HSE06 predicts that the (100) surface of Tl2Te3 in C2/c (ending in half a plane of Te over Tl, from the bulk band edges) has an ionization energy of 4.8 eV.
r²SCAN predicts that the (1110) surface of CdZn4O5 in I-4m2 (ending in CdZn4O5 over CdZn4O5, from the bulk band edges) has an ionization energy of 6.0 eV.
r2SCAN+rVV10 predicts that an orthorhombic NpI3(010) slab in Cmcm, orthorhombic (outermost layer I, subsurface 2 I, from the bulk band edges) has an ionization energy of 5.7 eV.
HSE06 gives an orthorhombic BaBi2Se4(001) slab in Cmcm, orthorhombic (outermost layer Se, subsurface Bi, from the bulk band edges) an ionization energy of 5.8 eV.
r2SCAN+rVV10 gives a monoclinic Ge2SeS3(20-1) slab in Cm, monoclinic (outermost layer S, subsurface Se, from the bulk band edges) an ionization energy of 6.4 eV.
HSE06 gives an orthorhombic BaAu2P4(012) slab in Fddd, orthorhombic (outermost layer Au, subsurface P, from the bulk band edges) an ionization energy of 4.6 eV.
HSE06 gives the (010) surface of Hg2GeO4 in Fddd (ending in 2 O over Hg, from the bulk band edges) an ionization energy of 8.0 eV.
r2SCAN+rVV10 gives a monoclinic C12H10MgO5S(11-1) slab in C2/c, monoclinic (outermost layer H (out of CH3), subsurface H, a half-occupied layer of H, C, O, CO, CH2 (out of CH3) and MgH3, from the bulk band edges) an ionization energy of 5.2 eV.
HSE06 predicts that an orthorhombic BaSn2S5(011) slab in Pccn, orthorhombic (outermost layer S, subsurface S and S, from the bulk band edges) has an ionization energy of 6.6 eV.
r²SCAN predicts that a c-In2O3(110) slab (outermost layer In, subsurface 3 O, from the bulk band edges) has an ionization energy of 6.3 eV. In the lab, In2O3 (Ia-3) shows an ionisation energy of 8.15 eV.
HSE06 predicts that a monoclinic Sn(SeO3)2(10-2) slab in P2_1/c, monoclinic (outermost layer O, subsurface O and O, from the bulk band edges) has an ionization energy of 9.6 eV.
r²SCAN gives the (10-10) surface of AgMgAlF6 in P-31c (ending in Mg (out of MgAl) over 2 F, 2 F, Al (out of MgAl) and 2 F, from the bulk band edges) an ionization energy of 5.1 eV.
HSE06 gives a cubic SrCaAuBi(331) slab in F-43m, cubic (outermost layer a half-occupied layer of Au, subsurface Sr, from the bulk band edges) an ionization energy of 3.0 eV.
r²SCAN gives a tetragonal TbPS4(112) slab in I4_1/acd, tetragonal (outermost layer S, subsurface a half-occupied layer of S and S, from the bulk band edges) (remark: 4f levels left out) an ionization energy of 6.8 eV.
HSE06 gives a rhombohedral BaNiF6(10-10) slab in R-3m, rhombohedral (outermost layer F (out of 3 F), subsurface 2 F (out of 3 F) and BaNi, from the bulk band edges) an ionization energy of 10.7 eV.
HSE06 predicts that the (1-11) surface of BaSb2F12 in P-1 (ending in F over F and F, from the bulk band edges) has an ionization energy of 11.7 eV.
r²SCAN gives a monoclinic La3SbO3(100) slab in C2/m, monoclinic (outermost layer O, subsurface La2Sb, from the bulk band edges) an ionization energy of 2.7 eV.
HSE06 gives a rhombohedral Ba3In(BO3)3(31-42) slab in R-3, rhombohedral (outermost layer Ba (out of Ba3B3O3), subsurface O, a half-occupied layer of O, a half-occupied layer of O, Ba2B3O3 (out of Ba3B3O3) and 3 O, from the bulk band edges) an ionization energy of 6.1 eV.
r²SCAN predicts that the (010) surface of BaMnO2Se in Cmcm (ending in Se over Ba, from the bulk band edges) has an ionization energy of 5.3 eV.
r²SCAN gives a tetragonal Ag2GaBSe4(102) slab in I-4, tetragonal (outermost layer 2 Se, subsurface Ag2GaBSe, from the bulk band edges) an ionization energy of 5.6 eV.
r²SCAN predicts that the (010) surface of Zn3(BO3)(PO4) in Cm (ending in half a plane of Zn over BO2, from the bulk band edges) has an ionization energy of 6.7 eV.
HSE06 gives a perovskite CaHfS3(001) slab (outermost layer 2 S, subsurface S, from the bulk band edges) an ionization energy of 6.5 eV.
r2SCAN+rVV10 predicts that a chalcopyrite ZnSnAs2(110) slab (outermost layer As, subsurface ZnSn, from the bulk band edges) has an ionization energy of 5.0 eV.
r²SCAN gives a CuAu-ordered GaAlN2(100) slab (outermost layer GaN, subsurface AlN, from the bulk band edges) an ionization energy of 6.4 eV.
r2SCAN+rVV10 predicts that the (102) surface of Sr5Bi2O2 in P4/mmm (ending in half a plane of Sr over Sr and Sr, from the bulk band edges) has an ionization energy of 2.2 eV.
HSE06 gives the (0001) surface of tetradymite (Bi2Te2S) in R-3m (ending in Te over Bi, from the bulk band edges) an ionization energy of 5.3 eV.
r2SCAN+rVV10 predicts that a triclinic AgCu3In4Te8(102) slab in P1, triclinic (outermost layer 2 Te, subsurface AgCuIn2, from the bulk band edges) has an ionization energy of 4.9 eV.
HSE06 predicts that the (10-10) surface of KAsF6 in R-3m (ending in F (out of 3 F) over 2 F (out of 3 F) and KAs, from the bulk band edges) has an ionization energy of 11.3 eV.
r²SCAN predicts that a hexagonal Cs2NaC6N9(21-30) slab in P6_3/m, hexagonal (outermost layer 0.5 N (out of 2 N), subsurface C, N (out of CN2), 0.5 N (out of NaN), C, N (out of CN2), Cs, a half-occupied layer of N and C, from the bulk band edges) has an ionization energy of 6.5 eV.
HSE06 predicts that the (001) surface of SiO2 in P-1 (ending in O over Si, from the bulk band edges) has an ionization energy of 11.6 eV. In experiments on SiO2 (amorphous), the ionisation energy is 9.4 eV.
r²SCAN predicts that the (110) surface of Cu2MnSiSe4 in Pmn21 (ending in MnSe over CuSe, from the bulk band edges) has an ionization energy of 5.1 eV.
r²SCAN predicts that the (10-14) surface of CdZnSeS in R3m (ending in Cd over S, from the bulk band edges) has an ionization energy of 5.0 eV.